First-principles data

r²SCAN+rVV10 gives a shorted thin-film capacitor of wurtzite-structured GaN(0001) with N-terminated TiN(111) as top and bottom electrodes (8 cation planes thick, rock-salt TiN strained to fit the film, abrupt single-domain model) (remark: not checked against measurements; the electrode is strained by up to 6.6%; an electrode reconstructed; sensitive to the k-mesh) an electric displacement field in the film's middle of 133.2 μC/cm².
r²SCAN+rVV10 predicts that an MFM capacitor at 0 V (ferroelectric: Pca21 Hf₀.₅Zr₀.₅O₂ (111), both electrodes: Cr (111)) (6 cation planes thick, ordered alloy, bcc Cr strained to fit the film, abrupt single-domain model, polarization counted from cubic fluorite) (remark: not checked against measurements; the electrode is strained by up to 6.0%; sensitive to spin) has an electric displacement field in the film's middle of 39.3 μC/cm².